* gas-phase ion-pair formation e⁻ + GeMe3(dmae) → GeMe3⁻ + dmae⁺ (rearranged) + e⁻, dmae: 2-dimethylaminoethoxo: B2GP-PLYP-D3(BJ)//ωB97X-D3(BJ) (remark: not checked against measurements) thermodynamic threshold (T = 0 K) 7.70 eV
* the gas-phase ion-pair formation e⁻ + CHF=CH → C2H2⁺ + F⁻ + e⁻, parent molecule: 2-fluorovinyl radical: r²SCAN-D4//ωB97X-D3(BJ) (remark: not checked against measurements) thermodynamic threshold (T = 0 K) 10.12 eV
* OCH3⁺ (rearranged structure) + CF3⁻ ion-pair channel of electron collisions with CF3OCH3 in the gas phase, parent molecule: methyl trifluoromethyl ether: B2GP-PLYP-D3(BJ)//ωB97X-D3(BJ) (remark: not checked against measurements) thermodynamic threshold (T = 0 K) 9.88 eV
* appearance of Cl⁺ from gaseous InCl2(AsH3) under electron impact (co-products: InCl(AsH3) + 2 e⁻): CCSD(T)//ωB97X-D3(BJ) (remark: not checked against measurements) thermodynamic threshold (T = 0 K) 14.88 eV
* the gas-phase dissociative ionization e⁻ + PH2Ph → PH2 + Ph⁺ + 2 e⁻: PBE0-D3(BJ)//ωB97X-D3(BJ) (remark: not checked against measurements) thermodynamic threshold (T = 0 K) 11.66 eV
* the gas-phase ion-pair formation e⁻ + Li(Me-amd) → Li⁺ + Me-amd⁻ + e⁻, Me-amd: N,N'-dimethylacetamidinato: ωB97M-V//ωB97X-D3(BJ) (remark: not checked against measurements) thermodynamic threshold (T = 0 K) 7.47 eV
* gas-phase dissociative electron attachment e⁻ + AlMe2(iPr) → AlMe(iPr)⁻ + CH3: CCSD(T)//ωB97X-D3(BJ) (remark: not checked against measurements) thermodynamic threshold (T = 0 K) 2.45 eV
* the gas-phase dissociative ionization e⁻ + AsI2 → AsI + I⁺ + 2 e⁻: r²SCAN-D4//ωB97X-D3(BJ) (remark: not checked against measurements) thermodynamic threshold (T = 0 K) 12.43 eV
* the gas-phase dissociative electron attachment e⁻ + AlMe2(NEtMe) → AlMe(NEtMe)⁻ + CH3: r²SCAN-D4//ωB97X-D3(BJ) (remark: not checked against measurements) thermodynamic threshold (T = 0 K) 2.43 eV
* SnI2 + Br⁻ channel of DEA to gaseous SnBrI2: ωB97M-V//ωB97X-D3(BJ) (remark: not checked against measurements) thermodynamic threshold (T = 0 K) -1.68 eV
* the gas-phase dissociative ionization e⁻ + RuClBr2 → RuBr2⁺ + Cl + 2 e⁻: B2GP-PLYP-D3(BJ)//ωB97X-D3(BJ) (remark: not checked against measurements; a ground state's spin is unsure) thermodynamic threshold (T = 0 K) 11.78 eV
* dipolar dissociation (DD) channel e⁻ + NbOCl2 → O⁻ + [NbCl2]⁺ + e⁻ (gas phase): r²SCAN-D4//ωB97X-D3(BJ) (remark: not checked against measurements) thermodynamic threshold (T = 0 K) 13.96 eV